Simulation summary

DFT (PBEsol) gives As1 Ba1 Li1 in P4/nmm, #129 a stiffness matrix element C44 of 18.45 GPa, a νH of 0.244, a vL (polycrystal) of 3.747 km s⁻¹, a speed of sound (shear waves, polycrystal) of 2.181 km s⁻¹ and a Debye temperature from elastic constants of 245.0 K.
MACE-MPA-0 (machine-learned potential) gives BaBePH in P3m1 a stiffness matrix element C44 of 43.52 GPa, a νH of 0.218, a vL (polycrystal) of 4.790 km s⁻¹, a speed of sound (shear waves, polycrystal) of 2.876 km s⁻¹ and a Debye temperature from elastic constants of 362.0 K.
DFT (PBEsol) gives ScIrSn in F-43m a stiffness matrix element C44 of 33.24 GPa, a νH of 0.364, a vL (polycrystal) of 4.360 km s⁻¹, a speed of sound (shear waves, polycrystal) of 2.015 km s⁻¹ and a Debye temperature from elastic constants of 245.4 K.
SevenNet-l3i5 (machine-learned potential) predicts that Cd1 Cl6 Sn1 in R-3, #148 has a stiffness matrix element C44 of 13.01 GPa, a νH of 0.278, a vL (polycrystal) of 3.311 km s⁻¹, a speed of sound (shear waves, polycrystal) of 1.837 km s⁻¹ and a Debye temperature from elastic constants of 205.8 K.
PET-OMat-S (machine-learned potential) predicts that Al4 As4 Ga1 Sb1 in I-4m2, #119 has a stiffness matrix element C44 of 46.15 GPa, a νH of 0.254, an estimated Vickers hardness (empirical correlation) of 5.464 GPa, a vL (polycrystal) of 5.236 km s⁻¹, a speed of sound (shear waves, polycrystal) of 3.007 km s⁻¹ and a Debye temperature from elastic constants of 340.7 K.
PET-OMAD-S (machine-learned potential) predicts that Ag2 Cu1 P1 S4 in I-4, #82 has a stiffness matrix element C44 of 23.20 GPa, a νH of 0.382, a vL (polycrystal) of 4.551 km s⁻¹, a speed of sound (shear waves, polycrystal) of 1.989 km s⁻¹ and a Debye temperature from elastic constants of 249.5 K.
PET-OMAD-S (machine-learned potential) gives Al2 H2 Sr1 in P-3m1, #164 a stiffness matrix element C44 of 39.96 GPa, a νH of 0.177, a vL (polycrystal) of 5.441 km s⁻¹, a speed of sound (shear waves, polycrystal) of 3.409 km s⁻¹ and a Debye temperature from elastic constants of 443.9 K.
PET-OMat-S (machine-learned potential) gives SrRuIrSi2 in I-4m2 a stiffness matrix element C44 of 72.08 GPa, a νH of 0.189, a vL (polycrystal) of 4.899 km s⁻¹, a speed of sound (shear waves, polycrystal) of 3.033 km s⁻¹ and a Debye temperature from elastic constants of 378.3 K.
SevenNet-0 (machine-learned potential) gives Ag3Te2 in P4mm a stiffness matrix element C44 of 2.78 GPa, a νH of 0.432, a vL (polycrystal) of 2.607 km s⁻¹, a speed of sound (shear waves, polycrystal) of 0.903 km s⁻¹ and a Debye temperature from elastic constants of 103.9 K.
SOGGA predicts that Ba1 F2 Sr1 in R-3m, #166 has a stiffness matrix element C44 of 16.84 GPa, a νH of 0.311, a vL (polycrystal) of 3.856 km s⁻¹, a speed of sound (shear waves, polycrystal) of 2.021 km s⁻¹ and a Debye temperature from elastic constants of 223.4 K.
PET-OMat-S (machine-learned potential) gives N2 V1 Y1 in P6_3/mmc, #194 a stiffness matrix element C44 of 122.4 GPa, a νH of 0.219, a vL (polycrystal) of 7.824 km s⁻¹, a speed of sound (shear waves, polycrystal) of 4.694 km s⁻¹ and a Debye temperature from elastic constants of 692.7 K.
hybrid DFT (HSE06) predicts that Cd2 Nb1 Rh3 in P4/mmm, #123 has a stiffness matrix element C44 of 74.59 GPa, a νH of 0.326, a vL (polycrystal) of 4.873 km s⁻¹, a speed of sound (shear waves, polycrystal) of 2.474 km s⁻¹ and a Debye temperature from elastic constants of 326.3 K.